Computed values

Task: estimate the r²SCAN+rVV10, Reuss's bound at 300 K result for Bi3 Co1 N3 Sr8 [P4/mmm, No. 123].
Answer: Reuss bulk modulus at 300 K by r2SCAN 45.5 GPa

Task: estimate the r²SCAN, Reuss's bound at 300 K result for Ce1 O6 Pa1 Y1 [Imm2, No. 44].
Answer: Reuss bulk modulus at 300 K by r2SCAN 193.1 GPa

Q: What does r²SCAN, Reuss's bound at 300 K give for Ag1 Al2 Cu1 S4 [I-4, No. 82]?
A: The Reuss bulk modulus at 300 K by r2SCAN is 75.9 GPa.

Task: estimate the r²SCAN, Reuss's bound at 300 K result for Lu6 O42 Rb8 Sn1 Sr6 Te7 [R-3, No. 148].
Answer: Reuss bulk modulus at 300 K by r2SCAN 138.0 GPa

Q: What does r²SCAN, Reuss's bound at 300 K give for WBeB [P63/mmc]?
A: The Reuss bulk modulus at 300 K by r2SCAN is 275.3 GPa.

As measured, ZrO2 (ZrO2 type, 7-coordinated, P21/c) has a bulk modulus of 210 GPa.
Task: estimate the r²SCAN, Reuss's bound at 300 K result for ZrO2 [P42/nmc].
Answer: Reuss bulk modulus at 300 K by r2SCAN 169.0 GPa

Q: What does r²SCAN+rVV10, Reuss's bound at 300 K give for SrB2O3(OH)2 [P21]?
A: The Reuss bulk modulus at 300 K by r2SCAN is 80.8 GPa.

Task: estimate the r²SCAN, Reuss's bound at 300 K result for B1 Mn2 N1 [P-6m2, No. 187].
Answer: Reuss bulk modulus at 300 K by r2SCAN 327.8 GPa